Simulation summary

Q: What does rVV10 give for FePb2C6P6 (P-3)?
A: The calculated E_g (direct) is 1.149 eV.

Task: estimate the DFT (r2SCAN) result for LaLuO3 (Pnma) ((100) biaxial strain, ε = -1.2%).
Answer: volume per atom 14.5 Å^3/atom

Q: What does hybrid DFT (HSE06) give for MnTiF6 (P-1) ((010) biaxial strain, ε = -1%) (remark: doubtful)?
A: The electron effective mass m* is 4.85 m_e.

Q: What does DFT-PBEsol give for Fe7Pt (I4/mmm)?
A: The elastic stiffness coefficient c44 is 123.4 GPa, the Poisson's ratio ν_H in the Hill approximation is 0.302, the v_L (polycrystal) is 5.517 km s⁻¹, the polycrystalline shear wave velocity is 2.936 km s⁻¹ and the Debye temperature from elastic constants is 428.9 K.

Q: What does rVV10 give for Cu2ZrO3 (P21/m)?
A: The formation enthalpy is -1.89 eV atom⁻¹.

Task: estimate the EAM (force field) result for Fe3Pt2Pd3 (P-4m2) ((001) biaxial strain, ε = +3%).
Answer: elastic strain energy 8.982 meV atom⁻¹ and average in-plane stress (tensile positive) 3.060 GPa

Q: What does hybrid DFT (HSE06) give for ZnHg2S2Se (Cmc2_1) (lattice parameters set to CdHg2S2Se values)?
A: The mean nearest-neighbour distance is 2.509 Å and the ⟨d_NN⟩ (Zn site, 4-fold coordination) is 2.483 Å.

Q: What does rev-vdW-DF2 give for Mn2GeCl6 (P-31m)?
A: The bulk modulus B_0 is 23 GPa.